Calculated properties

Calculations on Li₃Ta₃TeO₁₂ in P1 with DFT-r2SCAN yield an electrons per atom (filled shells, O 2p) of 5.0 and a band centre from the valence band top (filled shells, O 2p) of -2.10 eV.

With DFT-r2SCAN, we obtain for Mg2Pd4SnSb in R-3m an electrons per atom (filled shells, Sb 5s) of 1.6, a band centre from the Fermi level (filled shells, Sb 5s) of -10.21 eV, an electrons per atom (filled shells, Sb 5p) of 3.8 and a band centre from the Fermi level (filled shells, Sb 5p) of -4.22 eV.

Calculations on Sr₂RhPaO₆ in Fm-3m with DFT-r2SCAN yield an electrons per atom (filled shells, Rh 4d) of 7.2, a band centre from the valence band top (filled shells, Rh 4d) of -2.44 eV, an electrons per atom (filled shells, Pa 6d) of 1.9, a band centre from the valence band top (filled shells, Pa 6d) of -4.78 eV, an electrons per atom (filled shells, Pa 5f) of 1.7 and a band centre from the valence band top (filled shells, Pa 5f) of -3.44 eV.

With DFT-r2SCAN, we obtain for Y₃MnNi₈ in R3m an electrons per atom (filled shells, Y 4d) of 2.4, a band centre from the Fermi level (filled shells, Y 4d) of -2.63 eV, an electrons per atom (filled shells, Mn 3d) of 5.5, a band centre from the Fermi level (filled shells, Mn 3d) of -3.38 eV, an electrons per atom (filled shells, Ni 3d) of 8.9 and a band centre from the Fermi level (filled shells, Ni 3d) of -1.90 eV.

Calculations on YNbRh₂Bi₂ in Pmn2₁ with DFT-r2SCAN yield an electrons per atom (filled shells, Bi 6s) of 1.6, a band centre from the valence band top (filled shells, Bi 6s) of -11.41 eV, an electrons per atom (filled shells, Bi 6p) of 3.5 and a band centre from the valence band top (filled shells, Bi 6p) of -3.16 eV.

Calculations on Y3Rh2AuZn3 in P-62m with DFT-r2SCAN yield an electrons per atom (filled shells, Y 4d) of 2.2, a band centre from the Fermi level (filled shells, Y 4d) of -2.44 eV, an electrons per atom (filled shells, Rh 4d) of 8.6, a band centre from the Fermi level (filled shells, Rh 4d) of -2.40 eV, an electrons per atom (filled shells, Au 5d) of 9.7 and a band centre from the Fermi level (filled shells, Au 5d) of -5.24 eV.

Calculations on TlPb₂NpCl₈ in P2/m with r2SCAN+U yield an electrons per atom (filled shells, Np 6d) of 1.6, an electrons per atom (filled shells, Np 5f) of 4.2, a band centre from the valence band top (filled shells, Np 5f) of -0.31 eV, an electrons per atom (filled shells, Cl 3p) of 5.4 and a band centre from the valence band top (filled shells, Cl 3p) of -3.02 eV.

Calculations on SrEuVO₂Br₂ in I4mm with r2SCAN+U yield an electrons per atom (filled shells, Eu 5d) of 1.0, a band centre from the valence band top (filled shells, Eu 5d) of -5.51 eV, an electrons per atom (filled shells, Eu 4f) of 7.0, a band centre from the valence band top (filled shells, Eu 4f) of -0.18 eV, an electrons per atom (filled shells, V 3d) of 3.5 and a band centre from the valence band top (filled shells, V 3d) of -2.10 eV.

Calculations on Am₂O₂Cl in P-3m1 with DFT-r2SCAN yield an electrons per atom (filled shells, Am 6d) of 1.1, a band centre from the Fermi level (filled shells, Am 6d) of -5.04 eV, an electrons per atom (filled shells, Am 5f) of 6.5, a band centre from the Fermi level (filled shells, Am 5f) of -0.68 eV, an electrons per atom (filled shells, O 2p) of 4.7 and a band centre from the Fermi level (filled shells, O 2p) of -4.67 eV.

With DFT-r2SCAN, we obtain for PdPt₉Cu₂ in P4/mmm an electrons per atom (filled shells, Pd 4d) of 9.3, a band centre from the Fermi level (filled shells, Pd 4d) of -2.80 eV, an electrons per atom (filled shells, Pt 5d) of 9.0, a band centre from the Fermi level (filled shells, Pt 5d) of -3.37 eV, an electrons per atom (filled shells, Cu 3d) of 9.7 and a band centre from the Fermi level (filled shells, Cu 3d) of -2.20 eV.

With DFT-r2SCAN, we obtain for TiCoNiGa in F-43m an electrons per atom (filled shells, Ti 3d) of 3.0, a band centre from the Fermi level (filled shells, Ti 3d) of -2.49 eV, an electrons per atom (filled shells, Co 3d) of 7.8, a band centre from the Fermi level (filled shells, Co 3d) of -2.49 eV, an electrons per atom (filled shells, Ni 3d) of 8.8 and a band centre from the Fermi level (filled shells, Ni 3d) of -2.77 eV.

With DFT-r2SCAN, we obtain for Ti3Nb3Si2 in R32 an electrons per atom (filled shells, Ti 3d) of 2.9, a band centre from the Fermi level (filled shells, Ti 3d) of -1.57 eV, an electrons per atom (filled shells, Nb 4d) of 4.5, a band centre from the Fermi level (filled shells, Nb 4d) of -1.89 eV, an electrons per atom (filled shells, Si 3p) of 3.1 and a band centre from the Fermi level (filled shells, Si 3p) of -3.29 eV.

With r2SCAN+U, we obtain for BaFeMo2O8 in C2/m an electrons per atom (filled shells, O 2p) of 4.8 and a band centre from the valence band top (filled shells, O 2p) of -4.18 eV.

Calculations on EuAl₂Se₂S₂ in Cccm with r2SCAN+rVV10 yield an electrons per atom (filled shells, S 3p) of 4.7 and a band centre from the valence band top (filled shells, S 3p) of -4.52 eV.

Calculations on CrNi₂Zn in P4/mmm with DFT-r2SCAN yield an electrons per atom (filled shells, Cr 3d) of 5.1, a band centre from the Fermi level (filled shells, Cr 3d) of -2.20 eV, an electrons per atom (filled shells, Ni 3d) of 8.9, a band centre from the Fermi level (filled shells, Ni 3d) of -1.98 eV, an electrons per atom (filled shells, Zn 3d) of 10 and a band centre from the Fermi level (filled shells, Zn 3d) of -7.52 eV.

Calculations on NbCrIr₆ in P-6m2 with DFT-r2SCAN yield an electrons per atom (filled shells, Nb 4d) of 4.2, a band centre from the Fermi level (filled shells, Nb 4d) of -3.67 eV, an electrons per atom (filled shells, Cr 3d) of 5.0, a band centre from the Fermi level (filled shells, Cr 3d) of -2.51 eV, an electrons per atom (filled shells, Ir 5d) of 7.8 and a band centre from the Fermi level (filled shells, Ir 5d) of -3.77 eV.

With DFT-r2SCAN, we obtain for BaYZn3GaO7 in P63mc an electrons per atom (filled shells, Ga 4s) of 0.5, a band centre from the valence band top (filled shells, Ga 4s) of -5.74 eV, an electrons per atom (filled shells, Ga 4p) of 0.8, a band centre from the valence band top (filled shells, Ga 4p) of -3.76 eV, an electrons per atom (filled shells, O 2p) of 5.2 and a band centre from the valence band top (filled shells, O 2p) of -2.34 eV.

With DFT-r2SCAN, we obtain for PbScO₂F in P4mm an electrons per atom (filled shells, O 2p) of 5.0, a band centre from the valence band top (filled shells, O 2p) of -2.00 eV, an electrons per atom (filled shells, F 2p) of 5.6 and a band centre from the valence band top (filled shells, F 2p) of -4.61 eV.

With r2SCAN+U, we obtain for Li₃NiIn₂O₆ in C2/m an electrons per atom (filled shells, O 2p) of 5.1 and a band centre from the valence band top (filled shells, O 2p) of -2.74 eV.

With r2SCAN+rVV10, we obtain for BaAgBi in P6₃/mmc an electrons per atom (filled shells, Ba 5p) of 6.0, a band centre from the Fermi level (filled shells, Ba 5p) of -14.25 eV, an electrons per atom (filled shells, Ag 4d) of 9.9, a band centre from the Fermi level (filled shells, Ag 4d) of -5.17 eV, an electrons per atom (filled shells, Bi 6s) of 1.8 and a band centre from the Fermi level (filled shells, Bi 6s) of -10.99 eV.

With r2SCAN+rVV10, we obtain for C₆H₁₈N₂O₆P₂ in P2₁/c an electrons per atom (filled shells, C 2p) of 3.1, a band centre from the valence band top (filled shells, C 2p) of -4.59 eV, an electrons per atom (filled shells, H 1s) of 0.6, a band centre from the valence band top (filled shells, H 1s) of -5.26 eV, an electrons per atom (filled shells, P 3p) of 1.3 and a band centre from the valence band top (filled shells, P 3p) of -4.70 eV.

With r2SCAN+rVV10, we obtain for C₁₇H₁₆N₄ in Pc an electrons per atom (filled shells, C 2p) of 2.8, a band centre from the valence band top (filled shells, C 2p) of -5.39 eV, an electrons per atom (filled shells, H 1s) of 0.7, a band centre from the valence band top (filled shells, H 1s) of -5.68 eV, an electrons per atom (filled shells, N 2p) of 3.4 and a band centre from the valence band top (filled shells, N 2p) of -4.24 eV.

With DFT-r2SCAN, we obtain for RbAgIrF6 in C2 an electrons per atom (filled shells, F 2p) of 5.6 and a band centre from the valence band top (filled shells, F 2p) of -4.64 eV.

Calculations on Mo3Fe2N in P4132 with DFT-r2SCAN yield an electrons per atom (filled shells, Mo 4d) of 5.1, a band centre from the Fermi level (filled shells, Mo 4d) of -3.00 eV, an electrons per atom (filled shells, Fe 3d) of 6.6, a band centre from the Fermi level (filled shells, Fe 3d) of -2.76 eV, an electrons per atom (filled shells, N 2p) of 4.0 and a band centre from the Fermi level (filled shells, N 2p) of -6.52 eV.